Computed values

When ClCsF3I [Immm, orthorhombic] is calculated with HSE06 hybrid DFT, the calculated band gap is 3.60 eV.
When BaFeGaO4 [P321, trigonal] is calculated with r2SCAN+U, the formation energy is -2.32 eV/atom.
When Ga3Mg3Nb [R-3m, rhombohedral] is calculated with r2SCAN meta-GGA, the volume is 19.4 Å³/atom.
We ran DFT (PBE) on FeGaNi6 [Fm-3m, cubic] and found that its volume is 11.3 Å³/atom.
When AgBr [P-3m1, trigonal] is calculated with r2SCAN meta-GGA, the electronic permittivity by r2SCAN is 4.96. In experiments on AgBr (Fm-3m), the electronic permittivity is 4.6 (from n squared).
When ClFeO [Pmmn, orthorhombic] (double counting: following, kelvin: 600) is calculated with PBEsol+DMFT at 600 K, the magnetic ions' share of the states at the poorer edge of the gap by DMFT, taken as 0 if there is no gap or a wide band sets it is 33 %.
When BrISe [R3, rhombohedral] is calculated with r2SCAN+D4, the formation energy is 0.03 eV/atom.
When TaIr7 [P4/mmm] is calculated with r2SCAN meta-GGA, the volume is 14.5 Å³/atom.
When Ni2O3 [R-3, rhombohedral] is calculated with r2SCAN meta-GGA, the density is 6.14 g/cm³, the energy above competing phases is -28 meV/atom and the cohesive energy is 4.65 eV/atom. As measured, Ni2O3 (phase not stated) has a density of 4.84 g/cm³.
We ran r2SCAN+rVV10 on Fe2WO6 [Pbcn] and found that its density is 6.95 g/cm³, its energy above competing phases is 12 meV/atom and its cohesive energy is 5.91 eV/atom.
We ran r2SCAN meta-GGA on Mn2N3Ta [Cc, monoclinic] and found that its largest atomic moment is 3.72 μB, its magnetisation is 0.00 T and its lead of parallel spins over the best other order is -268.4 meV per magnetic atom.
We ran HSE06 hybrid DFT on ordered HgI1.5Br0.5 [Pmm2, orthorhombic] and found that its calculated band gap is 1.96 eV.
We ran r2SCAN meta-GGA on Cu2InYZr [P4_2/mnm, tetragonal] and found that its calculated band gap is 0.00 eV.
When AsZr2 [I4/mmm, tetragonal] is calculated with r2SCAN meta-GGA, the formation energy is -1.01 eV/atom.
When BaAlPbH [P3m1] is calculated with HSE06 hybrid DFT, the calculated least direct gap is 0.78 eV, the density is 6.18 g/cm³ and the energy above competing phases is -35 meV/atom.
When Na2EuS2 [P-3m1] is calculated with r2SCAN+rVV10, the density is 3.68 g/cm³, the energy above competing phases is 53 meV/atom and the cohesive energy is 3.87 eV/atom.